Computed values

| formula | symmetry | system | measured | theory | remark | result |
|---|---|---|---|---|---|---|
| B2 CoFe | No. 221 | - | ordered moment 2.9 μB (for Fe) | DFT-PBEsol | - | near-Fermi-level density of states (DOS, window half-width ≈ 0.4 eV) 0.863 states/eV per atom; spin polarization ratio near the Fermi energy -63.23 %; largest single-site spin moment (m_max) 2.772 Bohr magnetons |
| Pd3Au3Cu2 | Immm | (100) surface, 9.8 Å film | - | vdW-DF3-opt2 | - | work function 5.4 eV |
| Zn2SnAs3 | Cc | - | - | DFT-r2SCAN | - | a 7.093 angstrom; lattice constant b 12.26 angstrom; c-axis lattice parameter 7.050 angstrom |
| Co2AlSi2 | No. 164 | Au_Al defect, 1 in 6 | - | N12-SX | - | near-Fermi-level density of states (DOS, window half-width ≈ 0.4 eV) 0.227 states/eV per atom |
| VMn3Se6 | No. 146 | Co_Mn defect (site 2 of 3), 1 in 9 | - | PBEsol+DMFT | not the ground state | long-time d-shell moment in the paramagnet (maximum over sites) 3.251 Bohr magnetons; largest equal-time local magnetic moment of any d shell 3.495 Bohr magnetons |
| double perovskite Ca2CoTeO6(010) surface | - | 5.6 Å film | - | WC | doubtful: it includes the strain energy of another functional's geometry | surface energy per unit area 1.0 J/m² |
| Zr6NbC7 | No. 166 | V_Zr (q = 0) defect (site 2 of 3), 42-atom cell, from the pure elements | - | DFT-PBEsol | doubtful: the cell's symmetry or starting geometry may have kept it from a lower structure | formation energy 8.5 eV |
| U2Cu4As5(101) surface | No. 139 | 11.7 Å film | - | DFT-PBEsol | - | magnetization M 0.3 μB per atom |
| Zn2SbNi3O8 | No. 166 | In_Zn defect, 1 in 4 | - | DFT-HSE06 | not the ground state; doubtful: it includes the strain energy of another functional's geometry | substitution energy -0.9 eV |
| Ga6Te5Se | No. 8 | 2D sheet, 1 layer | - | r²SCAN+D3(BJ) | - | cleavage energy 0.3 J/m² |
| Ba4Bi2S | C2/m | - | - | DFT-PBEsol | without LO-TO splitting | highest optical phonon frequency at Γ 178 cm-1 |
| RbAgBr3 | I4/m | neutral O interstitial, 30-atom cell | - | DFT-PBEsol | - | near-Fermi-level density of states (DOS, window half-width ≈ 0.4 eV) 0.266 states/eV per atom |
| Li6NCl3(11-20) surface | No. 164 | 7.2 Å film | - | DFT-HSE06 | - | calculated bandgap energy 2.6 eV |
| CsBi2Br7 | No. 2 | Sn_Bi defect (site 2 of 2), 1 in 8 | - | DFT-HSE06 | - | substitution energy 0.7 eV |
| LaAlPbGe | No. 156 | - | - | DFT-HSE06 | - | calculated bandgap energy 0.0 eV |
| Fe2P-type Pd2Ge | - | Bi_Ge defect (site 1 of 2), 11.1% Bi | - | DFT-HSE06 | - | near-Fermi-level density of states (DOS, window half-width ≈ 0.4 eV) 0.163 states/eV per atom |
| Nb11Mo(010) surface | No. 65 | 13.8 Å film | - | BEEF-vdW | - | work function 4.7 eV |
| InBi3Te4 | I4/mmm | (100) surface, 12.8 Å film | - | r²SCAN+D4 | - | calculated bandgap energy 0.0 eV |
| La2Rh3Hg | No. 166 | - | - | DFT-r2SCAN | - | calculated bandgap energy 0.0 eV |
| Ta5Ru(110) surface | No. 123 | 11.3 Å film | - | rev-vdW-DF2 | doubtful: it includes the strain energy of another functional's geometry | surface energy per unit area 2.9 J/m² |
| In2PSb | Cm | (010) surface, 10.9 Å film | - | DFT-r2SCAN | - | IP 5.0 eV |
| kesterite-type Cu2ZnSnS4 | - | Pb_Zn defect, 1 in 4 | - | DFT-r2SCAN | - | substitution energy 1.9 eV |
| PdAl6Ge2 | No. 157 | Ge_Al (q = 0) defect (11-fold site), 27-atom cell, from the pure elements | - | DFT-r2SCAN | doubtful: it includes the strain energy of another functional's geometry | formation energy 0.6 eV |
| AgFeRh4Ga2 | No. 123 | - | - | DFT-r2SCAN | - | near-Fermi-level density of states (DOS, window half-width ≈ 0.4 eV) 0.443 states/eV per atom; spin polarization ratio near the Fermi energy -21.86 %; largest single-site spin moment (m_max) 3.384 Bohr magnetons |